DFT results

formula & method & volume per atom [Å3/atom] \\
\hline
zinc blende MgSe & MACE-MPA-0 (machine-learned potential) & 27 \\